{"formula": "Hf3N4H", "sg": "P4mm", "xc": "r2SCAN meta-GGA", "energy width ΔE of the transparent range above the lowest plasmon resonance [eV]": 0.52, "width of the hyperbolic energy window [eV]": 0.00, "CIELAB chroma C*_ab": 20, "CIE L*": 39, "redness (a*)": 0.00, "b*": -20}